Task: estimate the HSE06 result for a Zn atom occupying an Al lattice site (Zn_{Al}) (next to 6 Al, 1 Pt and 7 Rh) in Rh5PtAl6 (#12) (1 out of 18).
Answer: mean density of states in a window of roughly ±0.4 eV centred on EF 0.248 states/eV per atom

Task: estimate the optB86b-vdW result for a neutral Sn vacancy (V_{Sn}) in ordered ZnSn0.5Si0.5N2 (#82) (40-atom supercell).
Answer: total spin magnetic moment of the cell 4 μ_B and largest on-site spin moment 0.497 μ_B

Q: What does PBEsol give for the ordered Mg0.5Zn0.5Hf2 (110) surface (#123) (8.9 Å thick layer)?
A: The mean density of states in a window of roughly ±0.2 eV centred on EF is 1.107 states/eV per atom.

Task: estimate the PBEsol result for Cd substituting for W (14-fold site) in W (Pm-3n) (1 in 32).
Answer: energy of substitution 2.61 eV

Q: What does r²SCAN give for an Ag atom occupying a Cu lattice site (Ag_{Cu}) (site 3 of 3) in VPd6Cu5 (#12) (1 out of 15)?
A: The length of lattice vector a is 3.945 Å, the b lattice parameter is 11.82 Å, the c-axis lattice parameter is 6.958 Å, the mean dopant-site bond length (CN = 12) is 2.742 Å and the ΔV_atom/V_atom is 1.295 %.

Q: What does HISS give for the HfTaNb (100) surface (#107) (8.4 Å thick layer)?
A: The vacuum work function is 3.29 eV.

Task: estimate the LDA result for the Ti4CuBi2 (101) surface (#140) (6.5 Å thick layer) (remark: doubtful: it includes the strain energy of another functional's geometry).
Answer: specific surface energy 1.63 J/m²

Task: estimate the OFR2 result for Ag4GeSb3Te8 (#166) (remark: doubtful: it includes the strain energy of another functional's geometry).
Answer: ΔHf -0.08 eV/atom

Q: What does PBEsol give for the GeSc2Te4 (100) surface (#119) (8.8 Å thick layer)?
A: The IP is 4.68 eV.

Task: estimate the r²SCAN result for a Se atom occupying an As lattice site (Se_{As}) in In5GaAs2Sb4 (#1) (1 out of 6).
Answer: length of lattice vector a 6.319 Å, b lattice parameter 7.746 Å, c-axis lattice parameter 9.065 Å, mean dopant-site bond length (CN = 4) 2.750 Å and ΔV_atom/V_atom 0.891 %

Task: estimate the MACE-MPA-0 (machine-learned potential) result for ordered AgAlS0.5Te1.5 (#5).
Answer: bulk modulus B 41 GPa

Task: estimate the MS-PBEl result for the Nb2WSi2 (100) surface (#127) (13.1 Å thick layer).
Answer: mean density of states in a window of roughly ±0.2 eV centred on EF 0.462 states/eV per atom

Q: What does HSE03 give for pseudobrookite Sc2TiO5?
A: The calculated bandgap energy is 4.73 eV.

Task: estimate the OFR2 result for a Pb atom occupying an In lattice site (Pb_{In}) in HfTi2In (#123) (1 out of 8).
Answer: mean density of states in a window of roughly ±0.4 eV centred on EF 1.219 states/eV per atom

Q: What does HSE06 give for neutral Pb on the Te site (Pb_{Te}) (site 4 of 4) in Pb6SSeTe4 (#1) (vs. pure elements, 36 atoms/cell) (remark: doubtful: it includes the strain energy of another functional's geometry)?
A: The E_form is 2.46 eV.

Q: What does SevenNet-l3i5 (machine-learned potential) give for a neutral H interstitial in Cu2MnGeS4 (Pmn21) (32-atom cell, from the pure elements)?
A: The E_form is 1.01 eV.